DFT results

Task: estimate the PET-OMat-S (machine-learned potential) result for BaYCrNiO5 (P4mm).
Answer: lowest zone-centre optic mode frequency (negative when imaginary) 93.57 1/cm

Task: estimate the PET-MAD-S 1.6 (machine-learned potential) result for Ti3Mo4 (#139).
Answer: lowest zone-centre optic mode frequency (negative when imaginary) 68.16 1/cm

Task: estimate the SevenNet-0+D3(BJ) (machine-learned potential) result for Cs2BaZn2Te4 (#12).
Answer: lowest zone-centre optic mode frequency (negative when imaginary) 34.72 1/cm

Task: estimate the MACE-MPA-0 (machine-learned potential) result for TiCoNi4Al8 (#10).
Answer: lowest zone-centre optic mode frequency (negative when imaginary) 102.0 1/cm

Task: estimate the rVV10 result for C7H5IO2 (#4) (pressure: 4.5 GPa).
Answer: lowest zone-centre optic mode frequency (negative when imaginary) 42.90 1/cm

Q: What does EAM (force field) give for Fe2CoPt3 (#10)?
A: The lowest zone-centre optic mode frequency (negative when imaginary) is 59.35 1/cm.

Q: What does GFN1-xTB (tight binding) give for In4AlP4Sb (Imm2)?
A: The lowest zone-centre optic mode frequency (negative when imaginary) is -31.05 1/cm.

Task: estimate the DFT (PBEsol) result for BaCdZn2 (R3m).
Answer: lowest zone-centre optic mode frequency (negative when imaginary) 62.09 1/cm

Task: estimate the CHGNet 0.3.0 (machine-learned potential) result for MgV2TaO6 (#146).
Answer: lowest zone-centre optic mode frequency (negative when imaginary) 123.7 1/cm

Task: estimate the PET-OMat-S (machine-learned potential) result for K2SCl4Br2 (#139).
Answer: lowest zone-centre optic mode frequency (negative when imaginary) -33.69 1/cm

Task: estimate the DFT (PBEsol) result for Cs3LiPd2H4 (#38).
Answer: lowest zone-centre optic mode frequency (negative when imaginary) -222.6 1/cm

Q: What does r2SCAN meta-GGA give for Rb2CaCl2Br2 (#139)?
A: The lowest zone-centre optic mode frequency (negative when imaginary) is 40.39 1/cm.

Task: estimate the DFT-LDA result for carbon dioxide (CO2) (#136) (pressure: 6 GPa).
Answer: lowest zone-centre optic mode frequency (negative when imaginary) 178.0 1/cm

Q: What does PET-OMat-S (machine-learned potential) give for Ru2CoPt4Ti (#123) (remark: not the ground state)?
A: The lowest zone-centre optic mode frequency (negative when imaginary) is 84.38 1/cm.

Task: estimate the PET-OMat-S+D3(BJ) (machine-learned potential) result for Zr2I5Cl (#38).
Answer: lowest zone-centre optic mode frequency (negative when imaginary) 39.99 1/cm

Q: What does EAM (force field) give for FeCo4Ni2Pd (#6)?
A: The lowest zone-centre optic mode frequency (negative when imaginary) is 72.08 1/cm.

Q: What does DFT (PBEsol) give for Nb3W2Mo4 (P-3m1)?
A: The lowest zone-centre optic mode frequency (negative when imaginary) is 118.7 1/cm.

Q: What does PET-OMat-S (machine-learned potential) give for FeCo2Ga3 (#123)?
A: The lowest zone-centre optic mode frequency (negative when imaginary) is 117.9 1/cm.

Q: What does PET-OMat-S (machine-learned potential) give for LaRhSiP (#129)?
A: The lowest zone-centre optic mode frequency (negative when imaginary) is 67.84 1/cm.

Task: estimate the PET-OMat-S (machine-learned potential) result for RbGeTe2 (#140).
Answer: lowest zone-centre optic mode frequency (negative when imaginary) -62.80 1/cm

Q: What does DFT (PBEsol) give for Rb2Si3Te5 (C2/m)?
A: The lowest zone-centre optic mode frequency (negative when imaginary) is 27.70 1/cm.

Task: estimate the HSE06+D3(BJ) result for C8H8N2O2 (C2/c) (at 4.5 GPa).
Answer: lowest zone-centre optic mode frequency (negative when imaginary) 97.17 1/cm

Q: What does MACE-MPA-0 (machine-learned potential) give for NbIr2 (#12)?
A: The lowest zone-centre optic mode frequency (negative when imaginary) is 81.55 1/cm.

Q: What does SevenNet-0 (machine-learned potential) give for CsLi3S2 (#115)?
A: The lowest zone-centre optic mode frequency (negative when imaginary) is -202.6 1/cm.

Task: estimate the DFT-LDA result for Si2H2Cl4 (#14) (pressure: 4 GPa).
Answer: lowest zone-centre optic mode frequency (negative when imaginary) 55.63 1/cm

Task: estimate the SG4 result for Ti3Fe2Pd (P4/mmm).
Answer: lowest zone-centre optic mode frequency (negative when imaginary) 75.87 1/cm

Task: estimate the PET-OMat-S (machine-learned potential) result for HfZr2Ni4Ge2Si2 (#71).
Answer: lowest zone-centre optic mode frequency (negative when imaginary) 88.27 1/cm

Task: estimate the PET-OMat-S (machine-learned potential) result for SrPtPb (P213).
Answer: lowest zone-centre optic mode frequency (negative when imaginary) 28.99 1/cm

Task: estimate the PET-OMat-S (machine-learned potential) result for W2RuPt9 (#123).
Answer: lowest zone-centre optic mode frequency (negative when imaginary) 56.27 1/cm

Task: estimate the PET-OMAD-S (machine-learned potential) result for Cd3SeTe2 (#139).
Answer: lowest zone-centre optic mode frequency (negative when imaginary) 11.26 1/cm

Q: What does PET-OMat-S (machine-learned potential) give for Ti5Tl3 (#65)?
A: The lowest zone-centre optic mode frequency (negative when imaginary) is 45.84 1/cm.

Task: estimate the PET-OMAD-S (machine-learned potential) result for PtZn2Ag2 (Cm).
Answer: lowest zone-centre optic mode frequency (negative when imaginary) 91.46 1/cm